zinc-blende InP [F-43m], (110) surface, 8.3 Å film; GGA-PBE (remark: doubtful: it includes the strain energy of another functional's geometry); surface energy: 0.57 J/m²; vs measured: surface energy 0.86 J/m² ((110) face, fracture surface energy)
hexagonal SiPb [P6_3mc], (11-20) face, d_slab = 6.6 Å; LDA (remark: doubtful: it includes the strain energy of another functional's geometry); surface energy: 0.71 J/m²
Ti3MoN2 [Imm2], (010) surface, 8.3 Å film; LDA (remark: doubtful: it includes the strain energy of another functional's geometry); surface energy: 2.28 J/m²
orthorhombic RuTiO4 [Cmmm], (100) face, d_slab = 9.7 Å; WC (remark: doubtful: it includes the strain energy of another functional's geometry); surface energy: 1.25 J/m²